Simulation summary

compound, case, method, remark, result
amorphous SiO₂ slab bearing 4.1 surface Si-CH₃ groups per nm², "reaction Ru(PhEt)(Et-chd) → Ru(PhEt)* + Et-chd (Ru(PhEt)(Et-chd) = (1-ethyl-1,4-cyclohexadiene)(ethylbenzene)ruthenium), 1.45 nm² periodic slab, gas held at 10 Pa", transition-state theory on ωB97M-V//r²SCAN+rVV10, "r2SCAN+rVV10 missed its lab check on sticking probabilities; a lower path may exist; an upper limit; from a constrained structure, not a true saddle; may include the release of crowding strain; one patch of a glass that a learned potential made; the slab may have a lower form; with estimated vibrations", "log10(net TOF / s⁻¹) at 150 °C, without competing reactions -28.4; log10(net TOF / s⁻¹) at 250 °C, without competing reactions -23.7; log10(net TOF / s⁻¹) at 350 °C, without competing reactions -20.5; log10(net TOF / s⁻¹) at 450 °C, without competing reactions -18.2"
"TiN (100), bare", "reaction [C3H7O]* + MoO2Cl2 → Cl* + [C3H7O]MoO2Cl at a full inhibitor layer of isopropanol (bound by iPrOH → C3H7O* + ½ H2; 5.0 per nm²), 1.78 nm² periodic slab, gas held at 10 Pa", transition-state theory on r²SCAN+rVV10, "not checked against measurements; from a constrained structure, not a true saddle; in the adsorbed product the ligand only bridges to the surface; its electronic state is in doubt; the adsorbed precursor is ionized, so this holds only at about one per cell; the products lie above the transition state; the top may be a constrained point on the way into the layer; with estimated vibrations", "log10(net TOF / s⁻¹) at 250 °C, without competing reactions -1.8; log10(net TOF / s⁻¹) at 400 °C, without competing reactions -1.8; log10(net TOF / s⁻¹) at 550 °C, without competing reactions -1.8"